Q: What does PET-MAD-S 1.6 (machine-learned potential) give for a neutral N vacancy (site 1 of 2) in ScTi5N6 in C2/m (36-atom cell, from the pure elements)?
A: The formation enthalpy is 2.99 eV.

Q: What does DFT-r2SCAN give for a neutral vacant K site (site 1 of 2) in trigonal K3HfTa2O9 in P-3m1, #164 (relative to the pure elements, supercell of 45 atoms)?
A: The formation enthalpy is 5.18 eV.

Q: What does DFT-PBEsol give for a neutral Sn antisite on the S site (next to 3 Ge and 3 Sn) in trigonal SnGe2SSe2 in P3m1, #156 (relative to the pure elements, supercell of 36 atoms) (remark: doubtful: it relaxed to a cell whose proportions differ from the given one's by over 8%)?
A: The formation enthalpy is 1.93 eV.

Q: What does DFT-PBEsol give for a neutral vacant La site in tetragonal LaN2 in I4/mmm, #139 (24-atom host supercell, La-rich regime)?
A: The formation enthalpy is 4.86 eV.

Q: What does DFT-PBEsol give for a neutral Rh-on-Mg antisite in Mg3Y3RhCuZn in P3 (27-atom cell, from the pure elements)?
A: The formation enthalpy is -0.41 eV.

Task: estimate the WC result for a neutral F interstitial in monoclinic AgRhF4 in P2_1/c, #14 (relative to the pure elements, supercell of 24 atoms) (remark: doubtful: it includes the strain energy of another functional's geometry).
Answer: formation enthalpy -0.30 eV

Q: What does MACE-MPA-0 (machine-learned potential) give for a neutral Ag vacancy (next to 4 Ag and 4 Zn) in La3Ag3Zn8 in C2/m (28-atom cell, from the pure elements)?
A: The formation enthalpy is 1.26 eV.

Task: estimate the DFT-HSE06 result for a neutral vacant Nb site (next to 1 Al, 7 Mo and 6 Nb) in monoclinic Nb6Mo5Al in C2/m, #12 (relative to the pure elements, supercell of 24 atoms) (remark: doubtful: it includes the strain energy of another functional's geometry).
Answer: formation enthalpy 5.01 eV

Q: What does DFT-PBEsol give for a neutral vacant Fe site (next to 4 Al, 2 Fe and 2 Ga) in tetragonal Fe5GaAl2 in I4/mmm, #139 (relative to the pure elements, supercell of 32 atoms)?
A: The formation enthalpy is 0.98 eV.

Task: estimate the SG4 result for a neutral Se antisite on the Te site (site 3 of 7) in triclinic Sn4Ge4SeTe7 in P1, #1 (relative to the pure elements, supercell of 32 atoms) (remark: doubtful: it includes the strain energy of another functional's geometry).
Answer: formation enthalpy -0.04 eV

Task: estimate the GAM result for a neutral vacant Sn site in rhombohedral ScSnO2 in R-3m, #166 (relative to the pure elements, supercell of 28 atoms) (remark: doubtful: it includes the strain energy of another functional's geometry).
Answer: formation enthalpy 0.27 eV

Task: estimate the DFT-HSE06 result for a neutral Te interstitial in CdHg2ZnTe4 in P-4m2 (32-atom cell, from the pure elements).
Answer: formation enthalpy 1.72 eV

Q: What does DFT-PBEsol give for a neutral vacant Sc site (15-fold site) in monoclinic Sc3Pd2Zn7 in C2/m, #12 (relative to the pure elements, supercell of 36 atoms)?
A: The formation enthalpy is 1.71 eV.

Task: estimate the DFT-HSE06 result for a neutral La interstitial in monoclinic La3Ru2Sn7 in P2/m, #10 (relative to the pure elements, supercell of 24 atoms) (remark: doubtful: it includes the strain energy of another functional's geometry).
Answer: formation enthalpy 3.13 eV

Task: estimate the DFT-HSE06 result for a neutral vacant Cu site (site 2 of 4) in monoclinic AgCu8In3 in Cm, #8 (relative to the pure elements, supercell of 36 atoms) (remark: doubtful: it includes the strain energy of another functional's geometry).
Answer: formation enthalpy 0.85 eV

Task: estimate the SCAN+rVV10 result for a neutral Zr-on-Mg antisite in Mg3Hf3Zr in P63/m (28-atom cell, from the pure elements) (remark: doubtful: it includes the strain energy of another functional's geometry).
Answer: formation enthalpy -0.17 eV

Task: estimate the SOGGA11 result for a neutral vacant Pd site (site 1 of 5) in tetragonal Pd12Ag3Ge in P4/mmm, #123 (relative to the pure elements, supercell of 32 atoms) (remark: doubtful: it includes the strain energy of another functional's geometry).
Answer: formation enthalpy 0.92 eV

Task: estimate the DFT-HSE06 result for a neutral Sn antisite on the Ti site (8-fold site) in hexagonal Ti5Sn3O in P6_3/mcm, #193 (relative to the pure elements, supercell of 36 atoms) (remark: doubtful: it includes the strain energy of another functional's geometry).
Answer: formation enthalpy 2.75 eV

Q: What does PET-OMAD-S (machine-learned potential) give for a neutral Ca antisite on the Al site (5-fold site) in tetragonal Ca2MgZn4Al3 in P-4m2, #115 (relative to the pure elements, supercell of 30 atoms)?
A: The formation enthalpy is 1.15 eV.

Q: What does PET-MAD-S 1.6 (machine-learned potential) give for a neutral Ta antisite on the Nb site (site 4 of 5) in monoclinic TaNb5As2P4 in Cm, #8 (relative to the pure elements, supercell of 36 atoms)?
A: The formation enthalpy is 0.23 eV.

Task: estimate the DFT-PBEsol result for a neutral S vacancy (site 1 of 3) in a sheet of Hf2PtS3Se3 (27-atom cell, from the pure elements).
Answer: formation enthalpy 1.75 eV

Q: What does DFT-PBEsol give for a neutral H interstitial in Ti5P3 in P63/mcm (32-atom cell, P-rich)?
A: The formation enthalpy is -0.61 eV.

Task: estimate the SevenNet-0 (machine-learned potential) result for a neutral vacant Pt site (12-fold site) in tetragonal MgPt5Ga in P4/mmm, #123 (relative to the pure elements, supercell of 28 atoms).
Answer: formation enthalpy 1.26 eV

Q: What does DFT (LDA) give for a neutral Zn-on-Te antisite (site 4 of 8) in Hg5Zn3Te8 in P1 (32-atom cell, from the pure elements) (remark: doubtful: it includes the strain energy of another functional's geometry)?
A: The formation enthalpy is 2.38 eV.